crystal; case; theory; remark; minimum removal energy over the sites sampled, any ligands coming from the surface [eV]
AlN(101̄0) carrying 6.5 × 10¹⁴ HF cm⁻² on a termination of one NH₂ per top Al and one H per top N; removal of one surface atom as NH3(g), simulation cell with a 0.93 nm² cross-section parallel to the surface; RPBE//r2SCAN+rVV10; "not checked against measurements; an upper bound"; -0.35
SrO-ended tetragonal SrTiO₃(001) after HF adsorption at 9.9 per nm² on the bare surface; removal of one surface atom as TiF4(g), simulation cell with a 1.21 nm² cross-section parallel to the surface; r2SCAN+rVV10; "not checked against measurements; a rebuilt layer, which a real surface needn't reach; an upper bound"; 5.81
initially clean α-Al₂O₃(11̄02) surface after adsorption of 4.1 HBr molecules per nm²; removal of one surface atom as H2O(g), simulation cell with a 1.22 nm² cross-section parallel to the surface; rev-vdW-DF2//r2SCAN+rVV10; "not checked against measurements; an upper bound"; 3.05
initially unpassivated ZrN(100) with chlorine adsorbed to an areal density of 4.8 atoms/nm²; removal of one surface atom as ZrCl4(g), simulation cell with a 0.84 nm² cross-section parallel to the surface; rev-vdW-DF2//r2SCAN+rVV10; "not checked against measurements; an upper bound"; 5.91
initially clean diamond(100)-(2×1) with symmetric dimers after adsorption of 11.9 Cl atoms per nm²; removal of one surface atom as CCl(g), simulation cell with a 1.01 nm² cross-section parallel to the surface; RPBE//r2SCAN+rVV10; "not checked against measurements; an upper bound; r2SCAN+rVV10's magnetism here may be an artefact"; 5.23
initially bare 4H-SiC(112̄0) after adsorption of 7.5 HCl per nm²; removal of one surface atom as SiCl(g), simulation cell with a 1.07 nm² cross-section parallel to the surface; RPBE//r2SCAN+rVV10; "not checked against measurements; an upper bound"; 6.77
initially bare Rh(111), after adsorbing 1.3 S per nm²; removal of one surface atom as Rh(g), 0.75 nm² cell; r2SCAN+rVV10; "not checked against measurements; an upper bound; its electronic state is in doubt; r2SCAN+rVV10's magnetism here may be an artefact"; 7.57
Ge(100)-(2×1), with one H on each dimer atom, after adsorbing 2.3 HCl per nm²; removal of one surface atom as GeCl2(g), 1.28 nm² cell; r2SCAN+rVV10; "not checked against measurements; a rebuilt layer, which a real surface needn't reach; an upper bound"; 2.75